With PBEsol, we obtain for antisite disorder in RuAl [Pm-3m] (long-range order parameter 0.51, where 1 is ordered and 0 random) (remark: run without spin, though such a defect may be magnetic) a N(E<sub>F</sub>) of 0.60 states/(eV atom) and a total energy per atom referenced to the perfect lattice of 0.256 eV per atom. With PBEsol on rescaled r2SCAN geometries, we obtain for a freestanding 1.82-nm-thick (110)-oriented thin film of cubic NiAl [Pm-3m] (9 layers of atoms, upper face decorated with ordered oxygen adatoms at an areal density of 8.6 nm⁻²) a N(E<sub>F</sub>) per atom of the conductor of 0.434 states/(eV atom). Calculations on random vacancies on the Ni sublattice of cubic NiSi<sub>2</sub> [Fm-3m] (c = 2.9/100 per lattice site, or 9% relative to Ni sites only) with LDA on PBEsol geometries yield a N(E<sub>F</sub>) of 0.32 states/(eV atom). With r2SCAN on PBEsol geometries, we obtain for randomly placed Al atoms on W sites in Al5W [P6322] (6.2 per 100 lattice sites, or 38% of the W sites) a N(E<sub>F</sub>) of 0.34 states/(eV atom). With r2SCAN on PBEsol geometries, we obtain for randomly distributed substitutional Si on Ti sites in orthorhombic TiSi [Pnma] (c = 12.0/100 per lattice site, or 24% relative to Ti sites only) (remark: the lattice partly rebuilt itself on relaxing) a N(E<sub>F</sub>) of 0.47 states/(eV atom). Calculations on randomly distributed substitutional Al on Ta sites in trigonal Ta<sub>2</sub>N [P-3m1] (c = 6.1/100 per lattice site, or 9% relative to Ta sites only) with LDA on PBEsol geometries yield a N(E<sub>F</sub>) of 0.38 states/(eV atom). With LDA on PBEsol geometries, we obtain for randomly placed Rh vacancies in RhAl [Pm-3m] (2.8 per 100 lattice sites, or 6% of the Rh sites) a N(E<sub>F</sub>) of 0.23 states/(eV atom). Calculations on an unsupported nanowire of diameter 0.49 nm with its axis along [110], made of tetragonal CuAl<sub>2</sub> [I4/mcm] (modeled as a periodic Al<sub>7</sub>Cu<sub>4</sub> cell of 11 atoms) with RPBE on rescaled r2SCAN geometries (remark: partly reconstructed from the ideal cut) yield a N(E<sub>F</sub>) of 0.421 states/(eV atom).